[rev-vdW-DF2//r2SCAN+rVV10] chlorinated m-HfO2(-111) with 9.2 Cl/nm², reaction Hf* + en(g) → Hf(en)* (en = ethylenediamine) at a top Hf atom (originally bonded to 4 O and 3 Cl), 1.31 nm² surface cell (remark: not checked against measurements; includes the strain of a crowded layer; may include a rearrangement of the surface): reaction energy of the ligand's uptake = -2.54 eV
[rev-vdW-DF2//r2SCAN+rVV10] fluorinated bixbyite Y2O3(111) with 3.1 F/nm², reaction Y(hfac)* + F* + Hhfac(g) → Y(hfac)2* + HF(g) at a top Y atom (originally bonded to 3 O and 3 F), 1.94 nm² surface cell (remark: not checked against measurements; a state may be metastable): reaction energy of the ligand's uptake = -0.04 eV
[RPBE//r2SCAN+rVV10] bare hexagonal La2O3(0001), reaction La(acac)* + Hacac(g) → La(acac)2* + H* (on O) at a top La atom (originally bonded to 6 O), 1.20 nm² cell (remark: not checked against measurements; crowded by its periodic images): reaction energy of the ligand's uptake = -0.31 eV
[HSE06-D3(BJ)//r2SCAN+rVV10] (001) facet of SnF4, reaction Sn* + F* + H2(g) → SnH* + HF(g) at a top Sn atom (originally bonded to 6 F), 1.65 nm² surface cell (remark: not checked against measurements; a state may be metastable): reaction energy of the ligand's uptake = -0.06 eV
[HSE06-D3(BJ)//r2SCAN+rVV10] surface-fluorinated monoclinic ZrO2(-111) (F coverage: 18.0 atoms/nm²), reaction Zr(C2H5)2* + F* + C2H6(g) → Zr(C2H5)3* + HF(g) at a top Zr atom (originally bonded to already come out onto the surface, 6.4 Å from its site, and has 6 F), restructured surface, 1.33 nm² supercell (remark: not checked against measurements; includes a rearrangement of the surface; the surface has many rebuilt forms, and lower ones may exist; the surface is metastable, as it has a lower form): reaction energy of the ligand's uptake = 2.59 eV
[ωB97M-V//r2SCAN+rVV10] MgCl2(10-14), reaction Mg* + Cl* + CF3COOH(g) → Mg(CF3COO)* + HCl(g) at a top Mg atom (originally bonded to 5 Cl), 1.56 nm² cell (remark: not checked against measurements): reaction energy of the ligand's uptake = -0.20 eV
[rev-vdW-DF2//r2SCAN+rVV10] alpha-AlF3 (01-12) slab with one surplus AlF3 formula unit on the surface, reaction Al* + F* + HCOOH(g) → Al(HCOO)* + HF(g) at the added Al atom (originally bonded to 5 F), 1.92 nm² surface cell (remark: not checked against measurements; a state may be metastable): reaction energy of the ligand's uptake = -0.20 eV
[RPBE//r2SCAN+rVV10] fluorinated α-Al2O3(0001), with 10.2 F per nm², reaction Al(acac)* + F* + Hacac(g) → Al(acac)2* + HF(g) at a top Al atom (originally bonded to 3 F and 3 O), in a rebuilt form of the surface, 1.37 nm² cell (remark: not checked against measurements; crowded by its periodic images; the starting site has a lower form; the surface has many rebuilt forms, and lower ones may exist): reaction energy of the ligand's uptake = 0.67 eV
[RPBE//r2SCAN+rVV10] (100) surface of δ-ZnCl2, reaction Zn* + N2H4(g) → Zn(N2H4)* at a top Zn atom (originally bonded to 4 Cl), 1.82 nm² surface cell (remark: not checked against measurements): reaction energy of the ligand's uptake = -0.28 eV
[ωB97M-V//r2SCAN+rVV10] ZrF4 (β polymorph), (100) surface, reaction ZrBr* + F* + HBr(g) → ZrBr2* + HF(g) at a top Zr atom (originally bonded to 6 F), 1.54 nm² surface cell (remark: not checked against measurements; a state may be metastable): reaction energy of the ligand's uptake = 0.33 eV
[HSE06-D3(BJ)//r2SCAN+rVV10] β-ZrF4(100) bearing one additional ZrF4 unit, reaction Zr* + F* + Al(CH3)3(g) → Zr(CH3)* + AlF(CH3)2(g) at the added Zr atom (originally bonded to 6 F), 1.54 nm² surface cell (remark: not checked against measurements): reaction energy of the ligand's uptake = 0.20 eV
[HSE06-D3(BJ)//r2SCAN+rVV10] bare wz-ZnO(10-10), reaction Zn* + Hacac(g) → Zn(acac)* + H* (on O) at a top Zn atom (originally bonded to 3 O), 1.34 nm² surface cell (remark: not checked against measurements): reaction energy of the ligand's uptake = -2.34 eV